DFT results

| Compound | Case | Method | Remark | Result |
|---|---|---|---|---|
| amorphous gallium zinc oxide (2:1 Ga:Zn) with one O replaced by N | for E$_{F}$ at the conduction band minimum and ½N$_{2}$ and ½O$_{2}$ reservoirs, at the oxygen site formerly bound to gallium at 1.84 and 1.88 Å and zinc at 1.96 Å | DD-PBE0 | a learned potential made the glass; not checked against measurements, and a related check on crystals missed; one site in one model | energy required to form the defect in charge state +1 6.97 eV; energy required to form the defect in charge state -1 2.58 eV |
| gaseous RuHF2 | name: difluorohydridoruthenium | ωB97M-V//ωB97X-D3(BJ) | - | multiplicity of the most stable spin state 4 |